Computed values

Compound; Case; Method; Remark; Energy difference from the AbbA BaC stacking order [meV per unit cell]; d_int (distance between the layers' facing atomic planes) [Å]; Potential step (top vacuum minus bottom vacuum) [mV]
antiparallel bilayer of CdI2-type PbCl2 on InSe with its upper layer shifted 5/12 of the cell's long diagonal from AbbA AcB stacking; sites lettered from the bottom, anions in capitals, strained to a common lattice, AbbA BaC is at 1/3; r²SCAN+rVV10; not checked against measurements; 11.11; 3.093; 47.9
an antiparallel bilayer of ZrS2 on GaSe in AbbA AcB stacking; sites lettered from the bottom, anions in capitals, strained to a common lattice; DFT-LDA; not checked against measurements; 45.76; 3.535; -225.0